First-principles data

1. In₄Ga₂Se₅S, sheet, +0.75% biaxial strain in its plane: PBEsol strain-induced change in total energy 0.761 meV per atom, average in-plane stress (tensile positive) 0.564 N/m
2. lanthanum sesquioxide (La₂O₃) (#191), +2% biaxial strain in the (0001) plane: r2SCAN strain-induced change in total energy 9.071 meV per atom, mean in-plane stress σ_∥ (positive = tensile) 3.367 GPa
3. tetragonal lithium indate, +2.4% biaxial strain in the (001) plane: PET-OMat-S (machine-learned potential) strain-induced change in total energy 8.017 meV per atom, mean in-plane stress σ_∥ (positive = tensile) 4.335 GPa
4. HgZn4Se4Te (Imm2), +2.4% biaxial strain in the (001) plane, other dimensions held: PBE strain-induced change in total energy 9.292 meV per atom, mean in-plane stress σ_∥ (positive = tensile) 2.378 GPa
5. BaSrZrTiO₆ (#25), -1.6% uniaxial strain along [001]: PET-OMAD-S+D3(BJ) (machine-learned potential) strain-induced change in total energy 2.492 meV per atom, uniaxial stress (tension positive) -4.019 GPa
6. MnCoAs₄ (#10), -1% biaxial strain in the (001) plane: SevenNet-0 (machine-learned potential) strain-induced change in total energy 1.530 meV per atom, mean in-plane stress σ_∥ (positive = tensile) -1.528 GPa
7. Cs₂TaNbO₆ (#25), -3.6% biaxial strain in the (001) plane: PBE strain-induced change in total energy 29.14 meV per atom, mean in-plane stress σ_∥ (positive = tensile) -6.952 GPa
8. Au₃In₄Sn₂ (#164), +0.75% uniaxial strain along [0001]: PET-OMat-S (machine-learned potential) strain-induced change in total energy 0.153 meV per atom, uniaxial stress (tension positive) 0.267 GPa
9. cadmium dichloride (CdCl₂) (#166), +2% biaxial strain in the (0001) plane, other dimensions held: r2SCAN+D3(BJ)-ATM strain-induced change in total energy 4.837 meV per atom, mean in-plane stress σ_∥ (positive = tensile) 1.489 GPa
10. stannite Ag₂ZnSnTe₄, -3% uniaxial strain along [001]: PBE strain-induced change in total energy 2.284 meV per atom, uniaxial stress (tension positive) -0.698 GPa
11. GeSn₅N₈ (#216), +3% uniaxial strain along [001]: PBEsol strain-induced change in total energy 6.912 meV per atom, uniaxial stress (tension positive) 6.005 GPa
12. manganese nickel nitride (Mn₃NiN) (#221), +0.75% uniaxial strain along [001]: SevenNet-l3i5 (machine-learned potential) strain-induced change in total energy 0.185 meV per atom, uniaxial stress (tension positive) 0.653 GPa
13. Sb2Se2Te (R3m), +1% biaxial strain in the (0001) plane: PET-MAD-S 1.6+D3(BJ) (machine-learned potential) strain-induced change in total energy 1.280 meV per atom, mean in-plane stress σ_∥ (positive = tensile) 0.704 GPa
14. TiRu₃O₈ (#10), -2% biaxial strain in the (001) plane: SevenNet-l3i5 (machine-learned potential) strain-induced change in total energy 5.428 meV per atom, mean in-plane stress σ_∥ (positive = tensile) -3.752 GPa
15. GaTe, sheet, +3% biaxial strain in its plane: LDA strain-induced change in total energy 14.52 meV per atom, average in-plane stress (tensile positive) 2.123 N/m
16. Ca₃ZnF₈ (#65), -3.6% biaxial strain in the (100) plane, other dimensions held: PBE strain-induced change in total energy 25.12 meV per atom, mean in-plane stress σ_∥ (positive = tensile) -7.916 GPa